Calculated properties

Within r²SCAN+rVV10 on r²SCAN geometries, cleavage fracture on (110) planes in cubic Fe-Al compound FeAl in Pm-3m (cut between atomic planes 2.01 Å apart, with Fe and Al outermost on both sides) (remark: not checked against measurements) is found to have a relaxed work of separation (both faces together, in the 1×1 cell) of 5.32 J/m², a rigid work of separation (both faces together, unrelaxed) of 5.80 J/m² and a peak traction (in rigid separation, estimated at r2SCAN's peak opening) of 39.3 GPa.
Ti-doped tetragonal HfO<sub>2</sub> (P42/nmc) with 9.38% of the cation sites substituted (stress-free, one quasi-random Hf29Ti3O64 cell) was studied in r²SCAN+rVV10 (remark: the tetragonal cell is distorted, and is tetragonal only on average; the cell is held, and may deform if free), where its effective polar phonon frequency equals 199 cm-1.
the surface reaction CH<sub>3</sub>C(C)C(C)CHCHCC_ads → CH<sub>2</sub>C(C)C(C)CHCHCC_ads + H_ads on single-crystal Ru(0001) was studied in harmonic transition-state theory on rev-vdW-DF2 (remark: this method missed its lab check on barriers), where its log10 of the forward rate constant in s⁻¹ (200 °C) equals 5.8, its log10 of the forward rate constant in s⁻¹ (300 °C) equals 7.0, its log10 of the forward rate constant in s⁻¹ (400 °C) equals 7.9 and its log10 of the backward rate constant in s⁻¹ (300 °C, per site at unit coverages) equals 5.4.
Within transition-state theory with Eckart tunneling on PBE0-D3(BJ)//ωB97X-D3(BJ), the gas-phase reaction CH3C(O)OH + cyclo[OSiH2OSiH2OSiH2OSiH2] → CH3C(O)OSiH2OSiH2OSiH2OSiH2OH (second reactant: a molecular model of a siloxane ring of four Si; surface modeled: silica) (remark: not checked against measurements) is found to have a log10 of the rate constant in cm³ molecule⁻¹ s⁻¹ (100 °C, high-pressure limit) of -21.8, a log10 of the rate constant in cm³ molecule⁻¹ s⁻¹ (200 °C, high-pressure limit) of -20.5, a log10 of the rate constant in cm³ molecule⁻¹ s⁻¹ (300 °C, high-pressure limit) of -19.6 and a log10 of the rate constant in cm³ molecule⁻¹ s⁻¹ (400 °C, high-pressure limit) of -19.0.
Within RPBE on r²SCAN+rVV10 geometries, a zero-bias MIM junction of FE ZrO<sub>2</sub>(001) (Pca2_1) with Ag(111) on both sides (8 cation planes thick, fcc Ag strained to fit the film, abrupt single-domain model, polarization counted from cubic fluorite) (remark: not checked against measurements; the electrode is strained by up to 5.3%) is found to have an out-of-plane electric field in the film (negative if it opposes the polarization) of -0.8 MV/cm.
the Ir(100) slab with a single Ti-for-Ir substitution at 1.8 Å depth was studied in rev-vdW-DF2 (remark: this method missed its lab check on pure metals; the real surface reconstructs, unlike this one), where its substitution energy (Ti taken from solid Ti, Ir returned to solid Ir) equals -2.85 eV and its segregation energy (from the like site 3.8 Å deep, negative if this site is favored) equals -0.46 eV.
Within DFT (r2SCAN), an In atom (bonded to 6 O at 2.08 to 2.31 Å) in amorphous InGaZnO4 (cooled at 270 K/ps) (defect-free, quenched sample 8) (remark: such values missed their lab check, which had only other elements; a learned potential made the glass) is found to have a quadrupole coupling C_Q of ¹¹⁵In of -135 MHz and a field-gradient asymmetry η of 0.54.
the Ru(C<sub>6</sub>H<sub>4</sub>F<sub>3</sub>S)(C<sub>5</sub>H<sub>5</sub>) crystal (molecular crystal, space group P-1, 2 formula units per primitive cell) was studied in rev-vdW-DF2 (remark: this method missed its lab check on differences between like compounds; probably too high, as the crystal has no thermal expansion or disorder), where its sublimation entropy at 298 K and 1 bar equals 210 J/(mol K).